Calculated properties

According to PBEsol, Cd substituting for Zn in LaHg2Zn [Fm-3m] (1 in 8) has a density of states within about 0.4 eV of the Fermi energy of 0.411 states/eV per atom.